| Crystal | Case | Theory | Remark | ⁶⁷Zn quadrupolar coupling constant C_Q [MHz] |
|---|---|---|---|---|
| InGaZnO$_4$ in a low-density amorphous state at 4.75 g/cm³ | Zn atom (bonded to 4 O; 2.77 Å from the defect) at interstitial H (charge -1; as a hydroxyl; nearest metals In at 2.5 Å, Zn at 2.6 Å, In at 2.8 Å, Zn at 2.8 Å and Zn at 2.8 Å) | HSE06 on r2SCAN geometries | such values missed their lab check; a learned potential made the glass; metals trap two of the electrons, and in HSE06 such forms are almost never as stable as charge +1; includes a lasting rearrangement of the glass | -14.6 |